Computed values

Formula  Space group  Method  Site magnetic moment (max.) [μ_B]  Spontaneous magnetization [T]  Magnetic energy difference ΔE = E_other − E_FM (lowest-energy other order) [meV per magnetic atom]
AlVWO6  No. 60  r2SCAN+U  1.49  0.00  -23